Formula	Case	Method	Remark	Franck–Condon (vertical) transition level from charge +1 to 0, above E$_{v}$ of a-La$_{2}$O$_{3}$ [eV]	Ionic relaxation energy in charge state 0 after a vertical transition from charge state +1 [eV]	Franck–Condon (vertical) transition level from charge 0 to +1, above E$_{v}$ of a-La$_{2}$O$_{3}$ [eV]	Ionic relaxation energy in charge state +1 after a vertical transition from charge state 0 [eV]	Offset ΔQ of the potential energy minima in the configuration coordinate diagram, +1/0 [amu^½ Å]
oxygen vacancy (V_O) close to the interface between amorphous La$_{2}$O$_{3}$ and amorphous HfO$_{2}$	distance to interface 2 = 0.4 Å, in a-La$_{2}$O$_{3}$, nearest neighbors 1 × Hf, 3 × La	HSE06 hybrid DFT	one site in one model; the glass itself may hold the carrier; this method missed its lab check; includes rebonding	4.64	0.84	2.96	0.84	6.6